Ca5Au2Cd (space group I4/mcm, no. 140) by DFT (r2SCAN) → energy width ΔE of the hyperbolic window 0.00 eV, average interband ε₂ between 800 and 2500 nm 38
C20H26N4O6 (space group P-1, no. 2) by r2SCAN+rVV10 → calculated electronic band gap 3.50 eV
SrCa5Pd6 (space group Immm) by DFT (r2SCAN) → ratio of absorption cross-section to particle volume for a small sphere suspended in water at wavelengths of 400 to 700 nm 37 μm²/μm³, ratio of absorption cross-section to particle volume for a small sphere suspended in water at wavelengths of 700 to 1350 nm 4.0 μm²/μm³
vacancy-ordered double perovskite cesium tellurium bromide (space group Fm-3m, no. 225) by r2SCAN+rVV10 → Pugh's ductility index (B/G) 1.79, longitudinal elastic wave velocity (v_l) 2.44 km/s, transverse speed of sound 1.38 km/s, average acoustic velocity 1.54 km/s, T_Debye 139 K, minimum lattice thermal conductivity κ_min 0.27 W/m·K
La2Al2Ge (space group Cmcm, no. 63) by DFT (r2SCAN) → elastic constant C11 111 GPa, elastic constant C12 33.0 GPa, elastic constant C13 46.8 GPa, elastic constant C22 143 GPa, elastic constant C23 39.6 GPa, elastic constant C33 112 GPa
K2OsBr6 (space group C2/m) by r2SCAN+rVV10 shifted to the HSE06 gap → n (E ∥ b, λ = 589 nm) 2.27, refractive index at 589 nm at 4° to the c axis 2.27, refractive index at 589 nm for light polarized almost perpendicular to the bc plane 2.53
ScZr2In (space group P4/mmm) by DFT (r2SCAN) → energy width ΔE of the hyperbolic window 0.00 eV, average interband ε₂ between 800 and 2500 nm 45
La5Zn4Ge (space group P4/mmm) by DFT (r2SCAN) → reflection dip wavelength λ_dip 720 nm, reflectance R(λ_dip) 57 %
GdYZr2Sb2 (space group I4mm, no. 107) by r2SCAN+rVV10 → size of the spin moment per gadolinium atom with spin-orbit interaction included 7.27 Bohr magnetons, size of the spin moment per yttrium atom with spin-orbit interaction included 0.15 Bohr magnetons
α-Ni2P2O7 (space group P21/c) by r2SCAN+U → onset of opposite-spin states below the top of the valence band 0.05 eV, opposite-spin conduction band edge above the CBM 0.05 eV
Mg3PdAl3Sn2 (space group P-62m, no. 189) by DFT (r2SCAN) → energy width ΔE of the hyperbolic window 0.00 eV, average interband ε₂ between 800 and 2500 nm 23
MnTa2Te4 (space group C2/m, no. 12) by DFT (r2SCAN) (remark: metallic, and in good metals electrons carry most of the heat) → Pugh's ductility index (B/G) 2.09, longitudinal elastic wave velocity (v_l) 3.43 km/s, transverse speed of sound 1.85 km/s, average acoustic velocity 2.07 km/s, T_Debye 211 K, minimum lattice thermal conductivity κ_min 0.47 W/m·K